Computed values

| crystal | system | functional | remark | result |
|---|---|---|---|---|
| wurtzite AlN with Ga on 4.17% of the cation sites and Gd on 4.17% of the cation sites | stress-free, one quasi-random Al44Ga2Gd2N48 cell, lowest unconstrained path found for polarization reversal in 48 formula units | r2SCAN+rVV10 | 4f levels left out | transition-state volume per cation 21.80 Å³; axial ratio c/a at the transition state 1.606; calculated bandgap energy (at the transition state) 3.86 eV |
| layered hexagonal (held flat) GaN with Mg on 12.5% of the cation sites and Mo on 4.17% of the cation sites | stress-free, one quasi-random Ga40Mg6Mo2N48 cell | r2SCAN+rVV10 | - | cell volume normalised by the number of cation sites 22.45 Å³; c-to-a ratio 1.390 |